w-aluminum nitride, hafnium substituting for aluminum paired with hafnium substituting for aluminum, charge +1, spin 1/2, about Cs symmetry, nucleus: Al with 4 N at 1.85 to 1.90 Å, 3.24 Å from the atom with the most spin / DD-PBE0 on HSE06 geometries / ²⁷Al nuclear quadrupole coupling constant (NQCC) -3.72 MHz / Voronoi atomic spin population ρ 0.007 electrons